DFT results

Within BEEF-vdW, a neutral Si-on-Zn antisite in LaZnAl2Si (space group I4mm) (25-atom cell, from the pure elements) (remark: doubtful: it includes the strain energy of another functional's geometry) is found to have a formation energy of 0.14 eV.
Within r2SCAN meta-GGA, a neutral oxygen-site vacancy (6-fold site) in AlMg6O8 (space group Fm-3m) (pure-element reservoirs, 60-atom supercell) (remark: doubtful) is found to have a formation energy of 1.96 eV.
Within DFT (PBEsol), a neutral holmium-site vacancy in hexagonal H3HoO3 (pure-element reservoirs, 28-atom supercell) is found to have a formation energy of 11.53 eV.
Within r2SCAN meta-GGA, a neutral hafnium-site vacancy in C3HfTi2 (space group I4/mmm) (pure-element reservoirs, 30-atom supercell) is found to have a formation energy of 9.42 eV.
A neutral copper-site vacancy (next to 2 Cu and 10 Pt) in CuPt2 (space group P-1) (36-atom host supercell, Pt-rich regime) was studied in DFT (PBEsol), where its formation energy equals 1.08 eV.
Within PET-MAD-S 1.6 (machine-learned potential), a neutral Ta vacancy in TaNbPd (space group P4/nmm) (24-atom cell, from the pure elements) is found to have a formation energy of 2.72 eV.
Within DFT (PBEsol), a neutral Pt vacancy in SrPt2ZnIn (space group I-4m2) (25-atom cell, from the pure elements) is found to have a formation energy of 1.51 eV.
Within PET-OMat-S (machine-learned potential), a neutral tantalum-site vacancy (next to 12 Fe and 4 Ta) in Fe8MgTa3 (space group P3m1) (pure-element reservoirs, 36-atom supercell) is found to have a formation energy of 3.08 eV.